| compound | system | method | remark | ΔE<sub>B</sub>(Hf 4f) relative to the perfect crystal [eV] |
|---|---|---|---|---|
| monoclinic HfO<sub>2</sub> | point defect B<sub>i</sub>, charge -1, atom: Hf with 7 O at 2.12 to 2.27 Å and 1 B at 2.31 Å, 2.3 Å from the defect | PBEsol ΔSCF on r²SCAN geometries | such values missed their lab check, which had only other elements; the frozen core may make Hf's shifts 10 to 20% too large; less sure, as charge may have moved towards the hole | -1.04 |